A Zn atom (bonded to 4 O; 2.58 Å from the defect) at an O vacancy holding two H (charge +2; as one H on metal and a hydroxyl; the missing O was bonded to 1 Ga and 3 Zn; nearest metals Ga at 1.8 Å, Zn at 1.9 Å, Zn at 2.5 Å, Ga at 3.2 Å and Zn at 3.2 Å) in amorphous gallium zinc oxide with an atomic Ga:Zn ratio of 1:5 was studied in r2SCAN meta-GGA (remark: such values missed their lab check; a learned potential made the glass), where its ⁶⁷Zn NMR quadrupolar coupling parameter C_Q equals 17.0 MHz and its electric field gradient asymmetry parameter equals 0.68. Within LAK on r2SCAN geometries, a Zn atom (bonded to 5 O; 3.18 Å from the defect) at an O vacancy holding one H (charge -1; as H on metal; the missing O was bonded to 1 In and 3 Zn; nearest metals Zn at 1.9 Å, Zn at 2.0 Å, Zn at 2.1 Å, In at 2.2 Å and Zn at 3.1 Å) in amorphous indium zinc oxide with an atomic In:Zn ratio of 1:3 (remark: such values missed their lab check; a learned potential made the glass; it may ionize in a larger cell; metals trap two of the electrons, and in HSE06 such forms are almost never as stable as charge +1) is found to have a ⁶⁷Zn NMR quadrupolar coupling parameter C_Q of 21.0 MHz. A Zn atom (with a share of the trapped electrons; neighbours O at 1.98, 2.01 and 2.04 Å; nearest metal In at 2.56 Å; 1.89 Å from the defect) at an O vacancy holding one H (charge -1; as H on metal; the missing O was bonded to 2 In and 2 Zn; nearest metals Zn at 1.9 Å, In at 1.9 Å, Zn at 2.4 Å, In at 2.6 Å and Zn at 3.0 Å) in amorphous indium zinc oxide with an atomic In:Zn ratio of 1:2 was studied in HSE06 on r2SCAN geometries (remark: such values missed their lab check; a learned potential made the glass; it may ionize in a larger cell; metals trap two of the electrons, and in HSE06 such forms are almost never as stable as charge +1), where its ⁶⁷Zn NMR quadrupolar coupling parameter C_Q equals 14.4 MHz and its electric field gradient asymmetry parameter equals 0.39. A Zn atom (with a share of the trapped electrons; neighbours O at 1.97, 1.97 and 2.03 Å; nearest metal Zn at 2.77 Å; 1.75 Å from the defect) at an O vacancy with one H 2.3 Å away (charge -1; as H on metal; the missing O was bonded to 1 In and 3 Zn; the metals nearest to the vacant site are In at 1.5 Å, Zn at 1.7 Å, Zn at 1.9 Å, Zn at 2.4 Å and Zn at 3.4 Å) in amorphous indium zinc oxide with an atomic In:Zn ratio of 1:1 was studied in HSE06 on r2SCAN geometries (remark: such values missed their lab check; a learned potential made the glass; it may ionize in a larger cell; metals trap two of the electrons, and in HSE06 such forms are almost never as stable as charge +1), where its ⁶⁷Zn NMR quadrupolar coupling parameter C_Q equals -14.5 MHz and its electric field gradient asymmetry parameter equals 0.34. Within r2SCAN with semicore states, a Zn atom (bonded to 5 O at 2.05 to 2.35 Å) in amorphous In-Ga-Zn oxide (In:Ga:Zn = 5:1:6) (defect-free, quenched sample 7) (remark: such values missed their lab check; a learned potential made the glass) is found to have a ⁶⁷Zn NMR quadrupolar coupling parameter C_Q of -7.4 MHz. Within LAK on r2SCAN geometries, a Zn atom (bonded to 4 O; 3.48 Å from the defect) at an O vacancy holding one H (charge -1; as H on metal; the missing O was bonded to 1 Ga and 3 Zn; nearest metals Zn at 1.8 Å, Zn at 1.9 Å, Ga at 2.3 Å, Zn at 2.4 Å and Zn at 3.3 Å) in amorphous gallium zinc oxide with an atomic Ga:Zn ratio of 1:2 (remark: such values missed their lab check; a learned potential made the glass; metals trap two of the electrons, and in HSE06 such forms are almost never as stable as charge +1; includes a lasting rearrangement of the glass) is found to have a ⁶⁷Zn NMR quadrupolar coupling parameter C_Q of 23.3 MHz. Within HSE06 on r2SCAN geometries, a Zn atom (bonded to 4 O; 3.83 Å from the defect) at interstitial H (charge -1; as a hydroxyl; nearest metals Zn at 2.3 Å, Zn at 2.4 Å, Ga at 2.7 Å, Zn at 2.9 Å and Ga at 3.0 Å) in amorphous In-Ga-Zn oxide (In:Ga:Zn = 2:1:3) (remark: such values missed their lab check; a learned potential made the glass; it may ionize in a larger cell; metals trap two of the electrons, and in HSE06 such forms are almost never as stable as charge +1; the sign means little, as η is near 1) is found to have a ⁶⁷Zn NMR quadrupolar coupling parameter C_Q of -24.1 MHz. Within r2SCAN meta-GGA, a Zn atom (bonded to 4 O; to 3 O without the defect; 2.82 Å from the defect) at interstitial H (charge -1; as a hydroxyl; nearest metals Zn at 2.2 Å, Zn at 2.3 Å, Zn at 2.4 Å, Zn at 2.5 Å and Zn at 2.8 Å) in amorphous gallium zinc oxide with an atomic Ga:Zn ratio of 1:1 (remark: such values missed their lab check; a learned potential made the glass; metals trap two of the electrons; includes a lasting rearrangement of the glass) is found to have a ⁶⁷Zn NMR quadrupolar coupling parameter C_Q of -18.1 MHz and an electric field gradient asymmetry parameter of 0.66. A Zn atom (bonded to 5 O; to 4 O without the defect; 2.71 Å from the defect) at interstitial H (charge -1; as a hydroxyl; nearest metals Zn at 2.4 Å, Zn at 2.5 Å, Zn at 2.7 Å, Zn at 2.8 Å and In at 2.8 Å) in amorphous indium zinc oxide with an atomic In:Zn ratio of 1:5 was studied in r2SCAN meta-GGA (remark: such values missed their lab check; a learned potential made the glass; it may ionize in a larger cell; metals trap two of the electrons, and in HSE06 such forms are almost never as stable as charge +1; includes a lasting rearrangement of the glass), where its ⁶⁷Zn NMR quadrupolar coupling parameter C_Q equals 11.3 MHz and its electric field gradient asymmetry parameter equals 0.83. Within HSE06 on r2SCAN geometries, a Zn atom (bonded to 4 O and 1 H; to 4 O without the defect; 1.84 Å from the defect) at an O vacancy with one H 3.7 Å away (charge -1; as H on metal; the missing O was bonded to 1 Ga and 3 Zn; the metals nearest to the vacant site are Ga at 1.3 Å, Ga at 1.7 Å, Zn at 2.3 Å, Zn at 3.3 Å and Zn at 3.4 Å) in amorphous InGaZnO_x (In/Ga/Zn molar ratio 1/3/6) (remark: such values missed their lab check; a learned potential made the glass; metals trap two of the electrons, and in HSE06 such forms are almost never as stable as charge +1) is found to have a ⁶⁷Zn NMR quadrupolar coupling parameter C_Q of 24.0 MHz. A Zn atom (bonded to 4 O; 2.39 Å from the defect) at interstitial H (charge -1; as a hydroxyl; nearest metals Zn at 2.4 Å, In at 2.8 Å, In at 2.9 Å, In at 3.0 Å and In at 3.1 Å) in amorphous In-Zn oxide (In:Zn = 2:1) was studied in r2SCAN meta-GGA (remark: such values missed their lab check; a learned potential made the glass; metals trap two of the electrons, and in HSE06 such forms are almost never as stable as charge +1), where its ⁶⁷Zn NMR quadrupolar coupling parameter C_Q equals -26.4 MHz and its electric field gradient asymmetry parameter equals 0.68. Within LAK on r2SCAN geometries, a Zn atom (bonded to 4 O at 1.90 to 1.97 Å) in amorphous gallium zinc oxide with an atomic Ga:Zn ratio of 2:1 (quenched structure 7, no defects) (remark: such values missed their lab check; a learned potential made the glass) is found to have a ⁶⁷Zn NMR quadrupolar coupling parameter C_Q of 16.5 MHz.